First-principles data

r2SCAN+rVV10 run on CoCu in R-3m, no. 166, (11-20) surface, 6.2 Å film finished: E_vac − EF = 4.47 eV
MS0 run on Sb3Se4 in R-3m, sheet, 1 layer (remark: doubtful) finished: E_vac − EF = 4.55 eV